formula	space group	theory	formation energy from the elements [eV/atom]
AgPd2Zn	Fm-3m	RPA@r²SCAN	-0.34